zirconium titanium tungsten oxide (ZrTi4WO13) (space group C2/m) was studied in r2SCAN+rVV10, where its rigidity modulus equals 57 GPa and its Young's modulus E equals 150 GPa. Within r2SCAN, Ba3Ca4H12BrCl (space group P-6) is found to have an incompressibility of 39 GPa. Within r2SCAN, zinc manganese oxide (ZnMnO2) (space group Pna21) is found to have an E_f of -1.76 eV per atom. Ba2NiIrO6 (space group P3m1) was studied in r2SCAN+U, where its E_f equals -1.98 eV per atom. The (103) surface of Co4GeB (space group Pnma) was studied in r2SCAN, where its surface formation energy equals 1.92 J m-2. Within r2SCAN, calcium yttrium oxide (CaYO2) (space group P4/nmm) is found to have an incompressibility of 139 GPa. Within r2SCAN, the (20-23) surface of Hf4SiN3 (space group P63/mmc) is found to have a surface formation energy of 1.93 J m-2. The H(i) defect in cadmium selenide (CdSe2) (space group P-421m) was studied in r2SCAN+rVV10, against HSE06's band edges, where its energy separation between the deepest defect level and the nearest band edge equals 0.77 eV, its donor ionization energy ΔE_D from the conduction band edge equals 0.77 eV, its acceptor ionization energy ΔE_A from the valence band edge equals 0.98 eV and its E_f(H_i⁺, E_F = E_VBM) equals 0.51 eV. Within r2SCAN, the Vac(Ca) (q = 0) defect in intermetallic CaSc2Pt3 (space group P4/mmm) is found to have an E_f(V_X) for the least electronegative element X of 2.09 eV and a M_tot(with vacancy) − M_tot(pristine) of 0.00 μB. Ba2SrTeO6 (space group R-3) was studied in HSE06, where its calculated E_g equals 5.28 eV. Within r2SCAN, Zn3TeSe2 (space group P3m1) is found to have an incompressibility of 58 GPa. Within r2SCAN, intermetallic BaZr4Ru2Bi2 (space group P4/mmm) is found to have a rigidity modulus of 25 GPa and a Young's modulus E of 66 GPa. aluminum titanium nitride (AlTiN2) (space group P4/mmm) was studied in r2SCAN, where its incompressibility equals 279 GPa. alpha-silicon nitride was studied in r2SCAN, where its rigidity modulus equals 145 GPa and its Young's modulus E equals 362 GPa. Experimentally, it has a Young's modulus of 320 GPa (α, ceramic). Experimentally, Si3N4 (phase not stated) has a shear modulus of 122 GPa. intermetallic RuIn3 (space group P42/mnm) was studied in r2SCAN, where its volume per atom equals 22.5 A^3/atom. Within r2SCAN+rVV10, the (01-15) surface of Ga2GeSiSe2 (space group R3m) (remark: may be polar) is found to have a surface formation energy of 1.02 J m-2. The (010) surface of Au2SiS3 (space group P-1) was studied in r2SCAN, where its surface formation energy equals 0.31 J m-2. The (0001) surface of LaHI2 (space group P63/mmc) was studied in r2SCAN+rVV10, where its surface formation energy equals 0.11 J m-2. K4Li4Mo3Se7 (space group Fm-3m) was studied in r2SCAN, where its calculated density equals 3.97 g/cc, its E_hull (compound itself excluded from the hull) equals 111 meV atom⁻¹ and its cohesive energy (E_coh) equals 3.53 eV per atom. The (012) surface of intermetallic Y2GaSn (space group P21/m) was studied in PBEsol, where its surface formation energy equals 1.09 J m-2. Within r2SCAN+rVV10, Y2Zr5O12S (space group P21/m) is found to have a rigidity modulus of 73 GPa and a Young's modulus E of 191 GPa. Within r2SCAN, hafnium nickel antimonide (HfNiSb) (space group F-43m) is found to have an E_f of -0.58 eV per atom. Within r2SCAN, gadolinium pyrosilicate (space group P41212) (remark: the magnetic order is undecided) is found to have a magnetic moment per atom of 0.00 μB/atom. Within r2SCAN, intermetallic Hf3CuBe5 (space group P-62m) is found to have a calculated E_g of 0.00 eV.